Simulation summary

Cu2 Ni1 O3 in Pmmn was studied in r²SCAN+U, where its average volume per atom equals 9.8 Å^3/atom. GaGeTe in R-3m was studied in HSE06, where its valence band complexity factor Nv*K* from HSE06 equals 1.4, its hole mass mh along the lowest-mass direction with the HSE06 hybrid functional equals 0.10 m0, its largest principal hole effective mass (HSE06) equals 0.57 m0, its min[E_VB1(k) − E_VB2(k)] for the top two valence bands near the VBM (HSE06) equals 0.57 eV, its assured p-type complexity factor at the HSE06 level equals 1.4 and its assured m*_DOS,h (HSE06) equals 0.28 m0. orthorhombic indium monosulfide in Pnnm (temperature: 300) was studied in PBEsol, where its κ_lat,c (300 K, BTE, PBEsol) equals 6.38 W m-1 K-1. Within G0W0 from r²SCAN (with r²SCAN's spin-orbit coupling added), Al1 Sb1 Te1 Zn1 in R3m is found to have a computed min. direct gap (G0W0, incl. SOC) of 2.06 eV and a computed G0W0+SOC direct–fundamental gap difference of 0.00 eV.